crystal & symmetry & case & functional & remark & result \\
\hline
W$_{3}$NbS$_{8}$ & P$\bar{6}$m2 & +3% biaxial strain in the (0001) plane & LDA+SOC & doubtful & N(E) within ~0.4 eV of E$_{F}$ 0.193 states/eV per atom \\
TaNb$_{6}$C$_{7}$ & R$\bar{3}$m & +1% uniaxial strain along [11-20] & DFT (PBE) & - & N(E) within ~0.4 eV of E$_{F}$ 0.373 states/eV per atom; E$_{strain}$ 1.548 meV per atom; uniaxial normal stress (compression negative) 4.473 GPa \\
VNb2CN2 & P-3m1 & - & MACE-MPA-0 (machine-learned potential) & - & bulk modulus B 273 GPa \\
Ge$_{2}$Ga$_{2}$Te$_{5}$ & P$\bar{3}$m1 & - & MACE-MPA-0 (machine-learned potential) & doubtful: it includes the strain energy of another functional's geometry & ΔE$_{f}$ -0.16 eV/atom \\
PbVO$_{2}$Se & P4/mmm & - & SevenNet-l3i5 (machine-learned potential) & - & wavenumber of the lowest-lying optical phonon at the Brillouin zone centre (negative if imaginary) -446.1 cm-1 \\
Sb2Te3 & - & sheet, +2% biaxial strain in its plane & HSE06@PBE & - & ionization energy 5.35 eV \\
CoCu$_{3}$ & R$\bar{3}$m & - & vdW-DF2 & - & cell volume per atom 12.7 Å³/atom \\
Si & C2/m & at 10 GPa & DFT (PBE) & - & N(E) within ~0.4 eV of E$_{F}$ 0.357 states/eV per atom; enthalpy relative to the Pm$\bar{3}$m phase -21.06 meV per atom \\
delta-GaSe & P6$_{3}$mc & +2.4% biaxial strain in the (0001) plane, other dimensions held & r²SCAN+D3(BJ)-ATM & - & wavenumber of the lowest-lying optical phonon at the Brillouin zone centre (negative if imaginary) 10.71 cm-1 \\
ordered Si$_{0.5}$Ge$_{0.5}$ & R$\bar{3}$m & -0.75% biaxial strain in the (0001) plane & PW91 & - & calculated lowest direct bandgap 0.441 eV \\
NiCu & Pmmn & +1.5% biaxial strain in the (001) plane & DFT (PBEsol) & - & magnetic moment 0.14 μB per atom \\
SnMoS$_{4}$ & P$\bar{6}$m2 & +3% uniaxial strain along [0001] & DFT-LDA & - & E$_{strain}$ 1.838 meV per atom; uniaxial normal stress (compression negative) 1.193 GPa \\
CdI2 & - & sheet & DFT (PBE) & without LO-TO splitting & highest phonon wavenumber at q = 0 (without LO–TO splitting) 139 cm-1 \\
Ge$_{2}$As$_{2}$Te$_{5}$ & P$\bar{3}$m1 & +4.5% biaxial strain in the (0001) plane & rev-vdW-DF2 & - & cell volume per atom 28.8 Å³/atom \\
Ru3RhAl4 & P4/mmm & P4/mmm order with 50% unlike pairs & DFT (r2SCAN) & - & cell volume per atom 13.2 Å³/atom \\
Hf3TiC2N2 & P4mm & - & SCAN & - & N(E) within ~0.2 eV of E$_{F}$ 0.234 states/eV per atom \\